crystal; space group; case; method; result
monoclinic ZnRuSr2O6; C2/m, #12; -; DFT (PBEsol); lowest zone-center optical phonon frequency (negative if imaginary) 61.76 1/cm
SrCdSi; P63/mmc; on the lattice of SrAgSi; DFT (r2SCAN); "lowest zone-center optical phonon frequency (negative if imaginary) 70.49 1/cm; phonon-induced electrical resistivity parallel to the basal plane at 300 K 74.53 μΩ·cm; e-ph coupling constant 0.504"
tetragonal AgPdY2; P4/mmm, #123; -; DFT (PBEsol); lowest zone-center optical phonon frequency (negative if imaginary) 83.05 1/cm
orthorhombic MoW2Ta; Immm, #71; P = 4 GPa; PET-OMAD-S (machine-learned potential); lowest zone-center optical phonon frequency (negative if imaginary) 146.4 1/cm
hexagonal Ga2PdPtTi2; P-6m2, #187; P = 16 GPa; DFT (r2SCAN); lowest zone-center optical phonon frequency (negative if imaginary) 75.97 1/cm
Be4IrIn; F-43m; -; DFT (r2SCAN); "lowest zone-center optical phonon frequency (negative if imaginary) 168.9 1/cm; directionally averaged lattice thermal conductivity κ_L at 300 K 10.94 W m⁻¹ K⁻¹; isotopically pure lattice thermal conductivity κ_pure at 300 K, averaged over x, y and z 10.98 W m⁻¹ K⁻¹"
monoclinic MoSnS4; Cm, #8; in the SnMoSe4 lattice; r2SCAN+rVV10; lowest zone-center optical phonon frequency (negative if imaginary) 65.21 1/cm
orthorhombic Ga2In2Zn4SrBa; Amm2, #38; -; DFT (r2SCAN); lowest zone-center optical phonon frequency (negative if imaginary) 17.01 1/cm
Al3PAs2; Imm2; -; DFT (r2SCAN); "lowest zone-center optical phonon frequency (negative if imaginary) 104.2 1/cm; one-third of the trace of the high-frequency dielectric tensor 7.913; directionally averaged lattice thermal conductivity κ_L at 300 K 55.30 W m⁻¹ K⁻¹; isotopically pure lattice thermal conductivity κ_pure at 300 K, averaged over x, y and z 55.30 W m⁻¹ K⁻¹; long-wavelength index of refraction (isotropic average) 2.813"
trigonal VTa3N2; P3m1, #156; -; DFT (PBEsol); "lowest zone-center optical phonon frequency (negative if imaginary) 65.42 1/cm; phonon-induced electrical resistivity parallel to the basal plane at 300 K 18.23 μΩ·cm; c-axis electron-phonon resistivity at 300 K 16.58 μΩ·cm; e-ph coupling constant 0.448; electron mean free path (EMFP) at 300 K 6.289 nm"
trigonal GaZn2Sc3; P-3m1, #164; -; PET-OMat-S (machine-learned potential); lowest zone-center optical phonon frequency (negative if imaginary) 100.5 1/cm
ZnCdSn2P3As; P1; +2% biaxial strain in the (001) plane, other dimensions held; DFT (r2SCAN); lowest zone-center optical phonon frequency (negative if imaginary) 68.11 1/cm